compound; symmetry; case; theory; remark; surface energy σ [J m-2]
Zr3N2; R-3c; (0001) surface, 5.2 Å film; r2SCAN; -; 2.55
CuV3(100) surface; Cmmm; 9.2 Å film; HSE06; doubtful: it includes the strain energy of another functional's geometry; 2.52
Sc2O(001) surface; I41/amd; 12.0 Å film; vdW-DF-cx; doubtful: it includes the strain energy of another functional's geometry; 1.46
Ga4CuPt(101) surface; P4/mmm; 13.5 Å film; BEEF-vdW; doubtful: it includes the strain energy of another functional's geometry; 0.86
CrMoTa2N4(11-20) surface; P-6m2; 7.1 Å film; HSE06; doubtful: it includes the strain energy of another functional's geometry; 2.45
Mg3ZnO4; Cm; (010) surface, 4.9 Å film; rigid-ion Morse (force field); -; 1.28
SnHfS3Se(110) surface; Imm2; 5.2 Å film; r²SCAN+SOC; doubtful: it includes the strain energy of another functional's geometry; 0.39
RuTa2(110) surface; P4/mmm; 9.0 Å film; PBEsol; -; 2.65
Ga5NP3As(11-20) surface; R3m; 3.8 Å film; r2SCAN; -; 0.47
MgCaF4(001) surface; C2/c; 7.8 Å film; MACE-MPA-0 (machine-learned potential); -; 0.63
MoTiC(11-20) surface; R3m; 9.1 Å film; HISS; doubtful: it includes the strain energy of another functional's geometry; 3.27
In3Co2(10-10) surface; P-3m1; 11.3 Å film; PET-OMat-S (machine-learned potential); -; 1.23
SnAuCu(110) surface; F-43m; 10.7 Å film; PET-MAD-S 1.6 (machine-learned potential); -; 0.88
BaMo2F8; Immm; (010) surface, 4.2 Å film; SevenNet-l3i5 (machine-learned potential); not the ground state; 0.10
CuAg(101) surface; P4/nmm; 8.3 Å film; r2SCAN; -; 1.31
Sn2InPd2RhY3(110) surface; Amm2; 3.6 Å film; HSE06; doubtful: it includes the strain energy of another functional's geometry; 1.26
CoTiAs(010) surface; Pnma; 5.5 Å film; HSE06; doubtful: it includes the strain energy of another functional's geometry; 2.38
Rh3Ir(111) surface; Pm-3m; 6.6 Å film; HSE12s; doubtful: it includes the strain energy of another functional's geometry; 2.31
Fe6MnGe6(10-11) surface; P6/mmm; 3.8 Å film; MACE-MPA-0 (machine-learned potential); -; 1.29
WCr4; I4/m; (110) surface, 13.7 Å film; PBEsol; -; 3.73
Au4PtY5(110) surface; P4/mmm; 5.0 Å film; PET-OMat-S (machine-learned potential); -; 0.83
CoNi4; C2/m; (100) surface, 10.6 Å film; MACE-MPA-0 (machine-learned potential); -; 2.77
GaAl4AsSb4; R3m; (11-20) surface, 4.3 Å film; PET-OMat-S (machine-learned potential); -; 0.43
GaCuPt2Sr(100) surface; I-4m2; 8.3 Å film; SevenNet-0 (machine-learned potential); -; 0.90